According to HSE06, a defect pair of tungsten substituting for hafnium and an oxygen monovacancy (W_Hf–V_O) in m-hafnium oxide (charge -1, spin 3/2, on the O site with 3 Hf at a mean 2.08 Å, about C1 symmetry, nucleus: Hf with 7 O at 2.05 to 2.25 Å, 3.31 Å from the atom with the most spin) (remark: hardly checked against measurements for such a metal; the isotropic part lacks core polarization) has a principal component of A(¹⁷⁷Hf) with the smallest absolute value of 4.84 MHz, a hafnium-177 hyperfine interaction tensor eigenvalue with the middle absolute value of 5.15 MHz and a largest-magnitude principal value of the ¹⁷⁷Hf hyperfine tensor of 5.45 MHz.